DFT results

formula & space group & case & method & remark & E$_{bind}$ for $\mathrm{La_{Hf}}^{-}$ + $\mathrm{Sr_{Hf}}^{0}$ ⇌ ($\mathrm{La_{Hf}}$-$\mathrm{Sr_{Hf}}$)$^{-}$ (energy cost of separating the pair) [eV] \\
\hline
hafnium zirconate & No. 7 & ($\mathrm{Sr_{Hf}}$ + $\mathrm{La_{Hf}}$) complex, ordered arrangement of the alloy atoms & PBE0 & the host may rearrange around La_Hf–Sr_Hf(-1) & -0.03 \\